Compound, Symmetry, Case, Method, Remark, Result
Rh5PtAl6, C2/m, "Sn substituting for Al (next to 6 Al, 1 Pt and 7 Rh), 1 in 18", PBEsol, -, N(E) within ~0.4 eV of E_F 0.305 states/eV per atom
In2Ir3Zr2, R-3m, "neutral V_Zr defect, 28-atom cell", r²SCAN, -, average outward movement of the atoms coordinating the defect site -0.047 angstrom; maximum host-atom displacement 0.275 angstrom
AlAg2F5, -, "slab cut parallel to the (010) plane, about 14 Å thick (on the ordered crystal's own axes)", HSE06, -, calculated minimum direct band gap 2.797 eV
Al3MnSc3Si2, P-62m, "(10-10) face, 22.8 Å film", r²SCAN, not the ground state, ⟨d_NN⟩ 2.625 angstrom; film thickness measured between the outermost atomic centers 21.68 angstrom; min. internuclear distance 2.540 angstrom
AlCuTi4, P4/mmm, -, PBEsol, -, N(E) within ~0.4 eV of E_F 0.973 states/eV per atom
Si4Ge3Sn, Amm2, "neutral V_Si defect (next to 4 Si), 32-atom cell, from the pure elements", r²SCAN, -, defect formation enthalpy ΔH_f 1.6 eV
Pd2SrBaTe2, Pc, -, r²SCAN, -, CBM effective mass 0.26 mₑ
Cu6Ba3Si2Ge, C2/m, -, r²SCAN, -, formation energy -0.3 eV/atom
SnGeTe2, C2, -, r²SCAN, -, a 7.542 angstrom; lattice constant b 13.85 angstrom; length of lattice vector c 7.583 angstrom
Ni3Pt2Fe2, C2/m, "(100) face, 4.1 Å film", EAM (force field), -, surface energy per unit area 2.5 J/m²
Ti2Cu4Ag4SeS7, Cm, middle pair, PBEsol, -, calculated max. energy gap near E_F 1.424 eV; calculated energy gap between occupied and unoccupied states 1.424 eV
ZnHgS2, Pm, "neutral S_Hg defect (site 1 of 3), 24-atom cell", r2SCANh, -, calculated max. energy gap near E_F 1.747 eV; calculated energy gap between occupied and unoccupied states 1.747 eV